Calculated properties

r2SCAN predicts that HfO₂:Gd (Pca2₁, 6.25% cation-site substitution, 1.56% of O sites vacant for charge balance) (Hf₃₀Gd₂O₆₃ SQS supercell, one configuration, matched to the polar phase's (111) plane at -2% biaxial strain, own lowest-energy orientation) (remark: not checked against measurements) has a minimum pseudocubic lattice parameter of 5.028 angstrom, a pseudocubic lattice parameter b_pc, with a_pc ≤ b_pc ≤ c_pc of 5.061 angstrom and a longest edge of the pseudocubic cell of 5.217 angstrom.